{"compound": "Li2Zn3Al", "space_group": "R-3m, rhombohedral", "method": "r2SCAN+D3(BJ)", "volume [Å³/atom]": 15.4}
{"compound": "Au2Ga2S3Se", "space_group": "P3m1, trigonal", "system": "at 3 GPa", "method": "r2SCAN+D3(BJ)", "volume [Å³/atom]": 22.2}
{"compound": "BaCF", "space_group": "C2/m", "system": "-1.2% biaxial strain in the (001) plane", "method": "HSE06", "calculated band gap [eV]": 4.68}
{"compound": "SrPdF6", "space_group": "Fm-3m, cubic", "system": "+2% biaxial strain in the (001) plane", "method": "HSE06", "volume [Å³/atom]": 20.7}
{"compound": "CdGaSbS", "space_group": "R3m, rhombohedral", "method": "HSE06", "calculated band gap [eV]": 0.93}
{"compound": "Sr2SbCl", "space_group": "R-3m, rhombohedral", "system": "on the lattice of Sr2AsCl", "method": "AM05", "calculated smallest direct gap [eV]": 1.109}
{"compound": "ZrV5Au2", "space_group": "P-4m2", "method": "PBEsol", "volume [Å³/atom]": 15.0}
{"compound": "Y6N3S2O", "space_group": "C2/m, monoclinic", "system": "on the lattice of Sc6N3S2O", "method": "r²SCAN", "density of states within about 0.4 eV of the Fermi level [states/eV per atom]": 0.215}
{"compound": "Pb3CdSe4", "space_group": "C2/m, monoclinic", "system": "-1.5% biaxial strain in the (010) plane", "method": "LDA", "energy relative to the unstrained cell [meV/atom]": 3.853, "mean in-plane stress, positive in tension [GPa]": -1.611}
{"compound": "TiRhCu2", "space_group": "I4/mmm, tetragonal", "method": "PBEsol", "phonon-limited resistivity at 300 K [μΩ cm]": 17.9}
{"compound": "MgNi2B2", "space_group": "I4/mmm", "method": "PBEsol", "resistivity times mean free path, ρλ (in the basal plane) [10⁻¹⁶ Ω m²]": 8.067, "resistivity times mean free path, ρλ (along c) [10⁻¹⁶ Ω m²]": 7.321, "Poisson's ratio (Hill average)": 0.298, "longitudinal speed of sound in a polycrystal [km/s]": 7.543, "transverse speed of sound in a polycrystal [km/s]": 4.045, "elastic Debye temperature [K]": 630.2}
{"compound": "CdSn2Se2Te", "space_group": "P3m1, trigonal", "method": "PBEsol", "remark": "without LO-TO splitting", "highest zone-center phonon frequency [cm-1]": 148}
{"compound": "Ba2SrBi2", "space_group": "P-3m1", "method": "r²SCAN", "lowest optical phonon at the zone centre (negative if imaginary) [cm⁻¹]": 49.20, "mean lattice thermal conductivity at 300 K [W/(m K)]": 0.784, "lattice thermal conductivity across the c axis at 300 K [W/(m K)]": 0.723, "lattice thermal conductivity along the c axis at 300 K [W/(m K)]": 0.904, "mean lattice thermal conductivity at 300 K with a single isotope of each element [W/(m K)]": 0.784}
{"compound": "Lu2ZrRh", "space_group": "P4/mmm", "system": "on the lattice of Hf2ZrRh", "method": "LDA", "density of states within about 0.2 eV of the Fermi level [states/eV per atom]": 0.999, "mean Fermi velocity [10⁵ m/s]": 3.181}
{"compound": "MgW2Si2", "space_group": "P4/mbm, tetragonal", "method": "HSE06", "volume [Å³/atom]": 14.4}
{"compound": "Be2CdHgTe4", "space_group": "I-4, tetragonal", "method": "PBEsol", "remark": "doubtful", "static dielectric constant": 12.9}